Simulation summary

* Ca4ZnO5 in I4, holes: r²SCAN + spin-orbit coupling highest power factor normalised by the relaxation time at 300 K 35 ×10¹⁰ W/(m K² s), highest power factor normalised by the relaxation time at 600 K 40 ×10¹⁰ W/(m K² s), highest power factor normalised by the relaxation time at 900 K 42 ×10¹⁰ W/(m K² s)
* V₃W(PO₄)₆ in No. 1: r²SCAN+U (remark: without LO-TO splitting) ω_max(Γ) 1255 cm⁻¹
* ZnIn₃AsTe₄ in No. 1: HSE06 + spin-orbit coupling intrinsic electrical conductivity divided by the relaxation time at 600 K 2.5e-05 ×10¹⁸ per Ω m s, intrinsic electrical conductivity divided by the relaxation time at 900 K 0.0023 ×10¹⁸ per Ω m s
* GaSe₂ in No. 1: r²SCAN+rVV10 and r²SCAN wavenumber of the most intense infrared band 219 cm⁻¹, absolute infrared intensity of the most intense band 134 km/mol, combined IR intensity of all vibrational modes 609 km/mol, maximum polar LO phonon wavenumber 305 cm⁻¹
* VWSe₂S₂ in No. 187: r²SCAN+U+rVV10 and HSE06 wavenumber of the most intense infrared band 338 cm⁻¹, absolute infrared intensity of the most intense band 8.47 km/mol, combined IR intensity of all vibrational modes 16.4 km/mol, maximum polar LO phonon wavenumber 428 cm⁻¹
* Na₆MnS₄ in No. 186: r²SCAN and HSE06 ε_inf 3.55, ionic dielectric constant 4.31, optical index n 1.88, optical anisotropy Δn 0.018, below-bandgap Fresnel reflectance 0.094, electronic contribution to the polarizability 26.3 Å³ per formula unit
* VTe in No. 129: r²SCAN+rVV10 V root mean square displacement (1D RMSD) at 0 K 0.044 Å, Te root mean square displacement (1D RMSD) at 0 K 0.040 Å
* SrHfV₂O₈ in No. 12, holes: HSE06 + spin-orbit coupling highest power factor normalised by the relaxation time at 300 K 9.2 ×10¹⁰ W/(m K² s), highest power factor normalised by the relaxation time at 600 K 24 ×10¹⁰ W/(m K² s), highest power factor normalised by the relaxation time at 900 K 31 ×10¹⁰ W/(m K² s)